Calculated properties

ScGe₂SbS₅ (space group P3m1, no. 156), two-dimensional structure, 1-layer-thick film by rVV10 (remark: doubtful) → conduction-band effective mass 3.08 m₀
ZrO₂ (space group P4₂/nmc, no. 137), Vac_Zr⁰, supercell size: 24 atoms by LDA → total spin moment ms of the cell 4 μB, maximum spin magnetic moment on a single atom 0.653 μB
C15 HfNi2 (space group Fd-3m), Zr substituting for Hf, 1 in 8 by r2SCAN → DOS near EF (about ±0.4 eV) 0.694 states/eV per atom
ordered Hf₀.₅Zr₀.₅C (space group R3̄m, no. 166), Mo_Zr, +1% biaxial strain in the (0001) plane (cubic {111}), 1 in 8 substituted by PET-OMAD-S (machine-learned potential) → energy of substitution 1.78 eV